DFT results

r2SCAN gives MoMn2Ga (space group P4/mmm, tetragonal) (remark: doubtful) a density of states within about 0.4 eV of the Fermi energy of 0.737 states/eV per atom, a spin polarization P close to the Fermi level of 40.79 % and a highest spin moment of any atom of 2.913 μB.
PBEsol predicts that a Cu_{Ni} center in ZrNi2Si2 (space group I4/mmm, tetragonal) (1 of 10 replaced) has a density of states within about 0.4 eV of the Fermi energy of 0.548 states/eV per atom.
HSE06 predicts that a neutral Hf_{V} center in Hf2V3Co (space group R-3m, rhombohedral) (24-atom supercell) has a density of states within about 0.4 eV of the Fermi energy of 0.585 states/eV per atom.
r2SCAN gives Pt2S3 (platinum sesquisulfide) (space group C2/m, monoclinic) a density of states within about 0.4 eV of the Fermi energy of 0.223 states/eV per atom.